Simulation summary

| Compound | Space group | System | Functional | Remark | Result |
|---|---|---|---|---|---|
| TeSO4 | No. 9 | Cl at the O position (site 2 of 4), 1 out of 16 | hybrid DFT (HSE06) | - | lattice constant a 8.381 Å; lattice constant b 12.62 Å; lattice constant c 4.623 Å; mean distance from the doped site to its nearest neighbour 2.341 Å; change in volume per atom 9.675 % |
| Ba5As2 | C2/c | - | DFT (r2SCAN) | - | lattice constant a 17.81 Å; lattice constant b 7.725 Å; lattice constant c 8.784 Å; β of the conventional cell 96.89 ° |
| Cu9Ag | No. 65 | - | DFT (PBEsol) | - | formation energy 0.0 eV/atom |
| KLaGeSe4 | P21 | neutral Se vacancy (site 1 of 4), 28-atom cell | r2SCANh | - | calculated widest gap near the Fermi level 2.539 eV; calculated gap between filled and empty levels 2.539 eV |
| CoPt3Ni2Cu2Al8 | I4mm | - | MACE-MPA-0 (machine-learned potential) | - | formation energy -0.7 eV/atom |
| Ni3Fe2Mn2 | No. 44 | - | MACE-MPA-0 (machine-learned potential) | - | formation energy 0.0 eV/atom |
| In5AgLa | No. 123 | neutral native In interstitial, 28-atom supercell, referenced to the pure elements | DFT (r2SCAN) | - | formation energy 0.7 eV |
| ordered Ba0.2Sr0.8O | No. 12 | - | hybrid DFT (HSE06) | - | volume 18 Å³/atom |
| Al5Ni2Zr | No. 139 | (100) facet, 8.0 Å thin film | DFT (r2SCAN) | - | calculated band gap 0.0 eV |
| Ti2Zr2GeSi | No. 99 | In at the Si position, 1 out of 4 | SOGGA | - | density of states within about 0.4 eV of the Fermi level 0.866 states/eV per atom |
| Ni2Pd2Fe6CoMn | No. 6 | - | hybrid DFT (HSE06) | - | density of states within about 0.4 eV of the Fermi level 0.358 states/eV per atom; spin polarisation near the Fermi level -45.05 %; largest spin moment on one atom 3.719 μB |
| CuGe2P3 | No. 9 | - | r2SCAN+D3(BJ)-ATM | doubtful: the gap is so narrow that the bands may be inverted | mean electron effective mass 0.19 m_e |
| Bi2In3Ba2 | No. 12 | (100) facet, 11.5 Å thin film | hybrid DFT (HSE06) | - | calculated band gap 0.0 eV |
| ZrWCoSi2 | I-4m2 | (100) surface, 3.7 Å film | SevenNet-0 (machine-learned potential) | - | surface energy 2.2 J/m2 |
| ordered PbS0.6Te0.4 | No. 166 | (010) facet, 8.7 Å thin film | hybrid DFT (HSE06) | - | calculated smallest direct gap 1.774 eV |
| AlCd2AgS4 | No. 121 | - | hybrid DFT (HSE06) | - | volume 23 Å³/atom |